When Li2 Mn1 O4 Si1 (Pc) is calculated with r2SCAN+U, the E_f is -2.62 eV/atom. When Tl4PuO5 (I4/m) is calculated with r2SCAN+U, the E_f is -1.55 eV/atom.